Cs4Pb3GeSb4 (Cm) by HSE06 -> crystal density 5.665 g cm⁻³, mean NN distance 3.196 Å, length of lattice vector a 29.19 Å, lattice constant b 4.548 Å, c-axis length 7.853 Å, angle β between the conventional lattice vectors a and c 105.6 degrees
CdHg$_3$Se$_2$S$_2$ (Cmm2, orthorhombic) by r2SCAN -> crystal density 7.014 g cm⁻³, mean NN distance 2.592 Å, length of lattice vector a 8.545 Å, lattice constant b 8.557 Å, c-axis length 6.063 Å, average distance between Se and its 4 nearest neighbours 2.664 Å
ordered PbSn₂Te₀.₅S₀.₅Se₂ (Cmmm) by PBEsol -> crystal density 6.843 g cm⁻³, mean NN distance 2.956 Å, length of lattice vector a 6.051 Å, lattice constant b 18.09 Å, c-axis length 6.052 Å, average distance between S and its 6 nearest neighbours 2.992 Å
HgIn$_2$PbBr$_4$ (C2/m, monoclinic) by r2SCAN -> crystal density 5.933 g cm⁻³, mean NN distance 3.090 Å, length of lattice vector a 13.58 Å, lattice constant b 4.516 Å, c-axis length 9.501 Å, angle β between the conventional lattice vectors a and c 113.1 degrees